KH3F4 (R-3c), neutral vacancy on the F sublattice (V_F) (next to 3 H), 32-atom cell, μi = μi(pure element); PW91 (remark: doubtful: it includes the strain energy of another functional's geometry); formation energy 6.6 eV
Zr2HfN3 (I4/mmm), neutral vacancy on the N sublattice (V_N) (next to 4 Hf and 2 Zr), 30-atom cell, μi = μi(pure element); GGA-PBEsol; formation energy 3.6 eV
ordered W0.5Mo0.5S2 (P-3m1), neutral antisite W on the Mo sublattice (W_Mo), 48-atom cell, μi = μi(pure element); PBE+D3(BJ); formation energy 0.1 eV
Ge2BiSb3Te8 (P1), neutral Te vacancy (site 1 of 8), 28-atom cell, from the pure elements; DFT-LDA (remark: doubtful: it includes the strain energy of another functional's geometry); formation energy 0.8 eV
zinc silicon nitride (P3m1), neutral native Si interstitial (Si_i), -0.75% biaxial epitaxial strain on (0001) (ordered-phase indexing), 36-atom simulation cell, elemental phases as reference; GGA-PBEsol (remark: doubtful); formation energy 3.6 eV
seifertite (silicon dioxide) (Pbcn), neutral vacancy on the Si sublattice (V_Si), supercell size: 24 atoms, chemical potential limit: Si-rich; GGA-PBE; formation energy 13.0 eV
Ti3Se4Te2 (P-3m1), neutral Ti vacancy (next to 6 Te), 36-atom cell, from the pure elements; DFT-LDA (remark: doubtful: it includes the strain energy of another functional's geometry); formation energy 3.6 eV
Zn3LaSi2 (P6/mmm), neutral vacancy on the La sublattice (V_La), 36-atom cell, μi = μi(pure element); GGA-PBEsol; formation energy 3.5 eV
AlScCS (Pmm2), neutral antisite Al on the Sc sublattice (Al_Sc), 32-atom cell, μi = μi(pure element); GGA-PBEsol (remark: doubtful: it includes the strain energy of another functional's geometry); formation energy 0.9 eV
RuLaSr2O6 (R-3), neutral vacancy on the Sr sublattice (V_Sr), 30-atom cell, μi = μi(pure element); MACE-MPA-0 (machine-learned potential) (remark: not the ground state); formation energy 5.8 eV
GaAlSb2 (R3m), neutral Ga vacancy, 28-atom cell, from the pure elements; PBE+D3(BJ) (remark: doubtful: it includes the strain energy of another functional's geometry); formation energy 2.2 eV
CsK3IBr3 (Pm-3m), neutral K vacancy, 32-atom cell, from the pure elements; PET-OMat-S (machine-learned potential); formation energy 2.7 eV
ordered In0.4Ga0.4Al0.2P (Cm), neutral antisite In on the Ga sublattice (In_Ga) (site 1 of 2), 30-atom cell, μi = μi(pure element); GGA-PBEsol; formation energy 0.3 eV
Ge5SiN8 (I-4), neutral N vacancy (next to 2 Ge and 1 Si), 28-atom cell, from the pure elements; MACE-MPA-0+D3(BJ) (machine-learned potential); formation energy 2.8 eV
tr6-calcium disilicide, neutral vacancy on the Si sublattice (V_Si) (site 1 of 2), supercell size: 24 atoms, chemical potential limit: Ca-rich; r²SCAN; formation energy 0.4 eV
WNbS4 (Pmmn), neutral vacancy on the W sublattice (V_W), 24-atom cell, μi = μi(pure element); MACE-MPA-0 (machine-learned potential) (remark: doubtful: it includes the strain energy of another functional's geometry); formation energy 4.7 eV